First-principles data

An O atom (bonded to 3 In and 1 Zn; 3.49 Å from the defect) at interstitial H (charge -1; as a hydroxyl; nearest metals In at 2.6 Å, Zn at 2.6 Å, Ga at 2.7 Å, Ga at 2.8 Å and In at 3.0 Å) in InGaZnO₄ in the amorphous phase was studied in LAK on r2SCAN geometries (remark: such values missed their lab check; a learned potential made the glass; metals trap two of the electrons, and in HSE06 such forms are almost never as stable as charge +1; includes a lasting rearrangement of the glass), where its C_Q (e²qQ/h) of ¹⁷O equals 2.81 MHz.